Computed values

Ba₆PtAu₂Zn (R3, #146), neutral gold vacancy (next to 1 Zn), 30-site supercell, all Δμ = 0 relative to the elemental phases / r2SCAN / E_f: 1.5 eV
Mn₆BSi₂ (P6̄2m, #189) / SOGGA / formation enthalpy: -0.4 eV per atom
Ti₂Pt₃Zn₂(0001) (R3̄m, #166), t_film = 6.6 Å / optPBE-vdW / electronic density of states near the Fermi level (within about 0.2 eV): 0.634 states/eV per atom
MgRh₆Si₄ (P6̄m2, #187), arsenic substituting for silicon (9-fold site), site fraction 1/12 / HSE06 / electronic density of states near the Fermi level (within about 0.4 eV): 0.263 states/eV per atom